In-Zn-O in the amorphous phase (In:Zn at. ratio 1:2), H atom (neighbours Zn at 1.62 Å (which has 3 O), Zn at 1.63 Å (3 O); nearest O at 2.63 and 2.84 Å) at an O vacancy holding one H (charge -1; as H on metal; the missing O was bonded to 3 Zn; nearest metals Zn at 1.7 Å, Zn at 1.7 Å, Zn at 2.8 Å, Zn at 3.1 Å and In at 3.1 Å) | HSE06 on r²SCAN geometries (remark: such values missed their lab check, which had only other elements; a learned potential made the glass; it may ionize in a larger cell; metals trap two of the electrons, and in HSE06 such forms are almost never as stable as charge +1; includes a lasting rearrangement of the glass) | ²H quadrupolar coupling constant (C_Q): 0.059 MHz | quadrupole asymmetry parameter η: 0.82
In-Zn-O in the amorphous phase (In:Zn at. ratio 2:1), H atom (neighbours In at 1.89 Å (which has 4 O), In at 2.08 Å (5 O); nearest O at 2.67 and 2.85 Å) at an O vacancy holding one H (charge +1; as H on metal; the missing O was bonded to 3 In and 1 Zn; nearest metals In at 2.0 Å, Zn at 2.2 Å, In at 2.2 Å, In at 2.7 Å and Zn at 3.3 Å) | HSE06 on r²SCAN geometries (remark: such values missed their lab check, which had only other elements; a learned potential made the glass) | ²H quadrupolar coupling constant (C_Q): 0.042 MHz | quadrupole asymmetry parameter η: 0.49